Within r2SCAN+U, AsCoO4 [P3121] is found to have a crystal density of 3.81 g/cc and an E_hull (compound itself excluded from the hull) of 102 meV atom⁻¹.

Within r2SCAN meta-GGA, Al15Ni8O32Si [Cmm2] is found to have a crystal density of 4.53 g/cc, an E_hull (compound itself excluded from the hull) of 65 meV atom⁻¹, a cohesive energy of 5.97 eV/atom and a total density of states (TDOS) at EF of 0.10 per eV per atom.